Calculated properties

With PBEsol, we obtain for monoclinic NbBiBa2O6 in #12 a polycrystalline shear modulus in the Voigt-Reuss-Hill approximation of 43.65 GPa, a Young's modulus (Voigt–Reuss–Hill average) of 118.0 GPa, a VRH Poisson's ratio of 0.352, a longitudinal sound speed in the polycrystalline material of 5.147 km/s and a shear sound speed (polycrystalline) of 2.460 km/s.
With r2SCAN, we obtain for BaPt in P63/mmc a polycrystalline shear modulus in the Voigt-Reuss-Hill approximation of 18.90 GPa, a Young's modulus (Voigt–Reuss–Hill average) of 50.81 GPa, a C11 of 74.06 GPa, a C12 of 40.55 GPa, a C13 of 37.88 GPa and a C33 of 117.7 GPa.
With PET-OMat-S (machine-learned potential), we obtain for rhombohedral V2Ti2C3 in #166 (remark: doubtful: the cell is unstable against strain in DFT) a polycrystalline shear modulus in the Voigt-Reuss-Hill approximation of 70.99 GPa, a Young's modulus (Voigt–Reuss–Hill average) of 189.9 GPa, a C11 of 377.9 GPa, a C12 of 108.1 GPa, a C13 of 124.8 GPa and a C33 of 288.3 GPa.
Calculations on trigonal Al2HfZr3C2 in #164 with SevenNet-l3i5 (machine-learned potential) yield a polycrystalline shear modulus in the Voigt-Reuss-Hill approximation of 61.78 GPa, a Young's modulus (Voigt–Reuss–Hill average) of 159.0 GPa, a C11 of 210.0 GPa, a C12 of 91.14 GPa, a C13 of 83.94 GPa and a C33 of 184.7 GPa.
With PBEsol, we obtain for orthorhombic Ga5P2AsSb2 in #44 a polycrystalline shear modulus in the Voigt-Reuss-Hill approximation of 39.65 GPa, a Young's modulus (Voigt–Reuss–Hill average) of 99.00 GPa, a VRH Poisson's ratio of 0.248, a Vickers hardness H_V from an empirical formula of 5.987 GPa and a longitudinal sound speed in the polycrystalline material of 4.827 km/s.
With SevenNet-0 (machine-learned potential), we obtain for rhombohedral AgCu2RhMg4 in #166 a polycrystalline shear modulus in the Voigt-Reuss-Hill approximation of 19.37 GPa, a Young's modulus (Voigt–Reuss–Hill average) of 53.62 GPa, a C11 of 121.5 GPa, a C12 of 62.34 GPa, a C13 of 51.21 GPa and a C33 of 124.1 GPa.
With MACE-MPA-0 (machine-learned potential), we obtain for cubic AlNiMnNb in #216 a polycrystalline shear modulus in the Voigt-Reuss-Hill approximation of 59.72 GPa, a Young's modulus (Voigt–Reuss–Hill average) of 157.9 GPa, a C11 of 198.6 GPa, a C12 of 122.1 GPa, a C44 of 80.50 GPa and a VRH Poisson's ratio of 0.322.
Calculations on trigonal GaCuInF6 in #149 with PET-MAD-S 1.6 (machine-learned potential) yield a polycrystalline shear modulus in the Voigt-Reuss-Hill approximation of 14.41 GPa, a Young's modulus (Voigt–Reuss–Hill average) of 39.79 GPa, a C11 of 98.11 GPa, a C12 of 73.34 GPa, a C13 of 45.47 GPa and a C33 of 47.29 GPa.
With PET-MAD-S 1.6 (machine-learned potential), we obtain for tetragonal ordered Mg0.4Hg0.6Te in #119 a polycrystalline shear modulus in the Voigt-Reuss-Hill approximation of 10.41 GPa, a Young's modulus (Voigt–Reuss–Hill average) of 28.60 GPa, a C11 of 55.90 GPa, a C12 of 22.71 GPa, a C13 of 34.67 GPa and a C33 of 45.02 GPa.
Calculations on MgZn2SSe2 in Imm2 with r2SCAN yield a polycrystalline shear modulus in the Voigt-Reuss-Hill approximation of 26.07 GPa, a Young's modulus (Voigt–Reuss–Hill average) of 68.75 GPa, a VRH Poisson's ratio of 0.319, a longitudinal sound speed in the polycrystalline material of 4.828 km/s and a shear sound speed (polycrystalline) of 2.491 km/s.
Calculations on tetragonal Zn2Au4MnTi in #123 with PET-OMat-S (machine-learned potential) yield a polycrystalline shear modulus in the Voigt-Reuss-Hill approximation of 19.10 GPa, a Young's modulus (Voigt–Reuss–Hill average) of 54.35 GPa, a C11 of 181.7 GPa, a C12 of 57.13 GPa, a C13 of 112.5 GPa and a C33 of 131.3 GPa.
With PET-OMat-S (machine-learned potential), we obtain for trigonal Mg5CdS6 in #156 a polycrystalline shear modulus in the Voigt-Reuss-Hill approximation of 19.14 GPa, a Young's modulus (Voigt–Reuss–Hill average) of 51.43 GPa, a C11 of 85.90 GPa, a C12 of 41.88 GPa, a C13 of 36.32 GPa and a C33 of 91.47 GPa.
With EAM (force field), we obtain for Co2PdCu2 in C2/m a polycrystalline shear modulus in the Voigt-Reuss-Hill approximation of 45.65 GPa, a Young's modulus (Voigt–Reuss–Hill average) of 123.1 GPa, a VRH Poisson's ratio of 0.348, a longitudinal sound speed in the polycrystalline material of 4.540 km/s, a shear sound speed (polycrystalline) of 2.191 km/s and an elastic-constant Debye temperature T_D of 317.9 K.
Calculations on tetragonal Ga5Ni2Pt2Ru in #99 with PET-OMat-S (machine-learned potential) yield a polycrystalline shear modulus in the Voigt-Reuss-Hill approximation of 39.34 GPa, a Young's modulus (Voigt–Reuss–Hill average) of 109.1 GPa, a C11 of 184.9 GPa, a C12 of 138.8 GPa, a C13 of 144.3 GPa and a C33 of 222.9 GPa.
Calculations on monoclinic Y2Ba2O5 in #12 with MACE-MPA-0 (machine-learned potential) yield a polycrystalline shear modulus in the Voigt-Reuss-Hill approximation of 38.91 GPa, a Young's modulus (Voigt–Reuss–Hill average) of 102.9 GPa, a VRH Poisson's ratio of 0.323, a longitudinal sound speed in the polycrystalline material of 5.211 km/s, a shear sound speed (polycrystalline) of 2.667 km/s and an elastic-constant Debye temperature T_D of 339.6 K.
With MACE-MPA-0 (machine-learned potential), we obtain for tetragonal Co5MgBaP2 in #123 a polycrystalline shear modulus in the Voigt-Reuss-Hill approximation of 41.29 GPa, a Young's modulus (Voigt–Reuss–Hill average) of 108.4 GPa, a C11 of 164.6 GPa, a C12 of 42.79 GPa, a C13 of 84.90 GPa and a C33 of 116.0 GPa.